Computed values

## one additional F atom incorporated in an amorphous WSi$_2$ matrix, averaged over cells, 50% occupancy of the most stable site in equilibrium with ideal F$_2$ gas
PBEsol on rescaled r²SCAN geometries results
remark: not checked against measurements; a cell of the glass isn't fully settled; a most stable site has a host atom moved to another place, and a lower one may have been missed; a learned potential made the glass
log₁₀(p/bar) of the gas at 25 °C: -76.2
log₁₀(p/bar) of the gas at 100 °C: -59.2
log₁₀(p/bar) of the gas at 400 °C: -29.2

## one additional F atom incorporated in an amorphous Ta$_{50}$Si$_{20}$N$_{30}$ matrix, averaged over cells, 50% occupancy of the most stable site in equilibrium with ideal F$_2$ gas
RPBE on rescaled r²SCAN geometries results
remark: not checked against measurements; a most stable site has a host atom moved to another place, and a lower one may have been missed; the glass itself settled at a site, which makes this unsure; a learned potential made the glass
log₁₀(p/bar) of the gas at 25 °C: -84.6
log₁₀(p/bar) of the gas at 100 °C: -65.9
log₁₀(p/bar) of the gas at 400 °C: -32.9

## one additional N atom incorporated in an amorphous Ru$_{37}$Ta$_{37}$N$_{26}$ matrix, averaged over cells, 50% occupancy of the most stable site in equilibrium with ideal N$_2$ gas
r²SCAN results
remark: not checked against measurements; a learned potential made the glass
log₁₀(p/bar) of the gas at 25 °C: -34.0
log₁₀(p/bar) of the gas at 100 °C: -25.3
log₁₀(p/bar) of the gas at 400 °C: -10.0

## one additional S atom incorporated in an amorphous TiN matrix, mean over cells, equilibrium with ideal triplet S$_2$ gas at half occupancy of the most stable site
r²SCAN results
remark: not checked against measurements; a site's energy may be too low, if the glass itself settled; a most stable site has a host atom moved to another place, and a lower one may have been missed; a learned potential made the glass
log₁₀(p/bar) of the gas at 25 °C: -95.0
log₁₀(p/bar) of the gas at 100 °C: -73.9
log₁₀(p/bar) of the gas at 400 °C: -36.6

## an extra Br atom in amorphous Ti42Si8N50, mean over cells, most stable site half filled in equilibrium with ideal Br2 gas
r²SCAN results
remark: not checked against measurements; the glass itself settled at a site, which makes this unsure; a most stable site has a host atom moved to another place, and a lower one may have been missed; a cell of the glass isn't fully settled; a site's energy may be too low, if the glass itself settled; a learned potential made the glass
log₁₀(p/bar) of the gas at 25 °C: -33.7
log₁₀(p/bar) of the gas at 100 °C: -25.0
log₁₀(p/bar) of the gas at 400 °C: -9.7